Calculated properties

Sc<sub>5</sub>GaS<sub>4</sub> [I4/m, tetragonal], (310) surface plane by r2SCAN -> surface energy 0.73 J/m2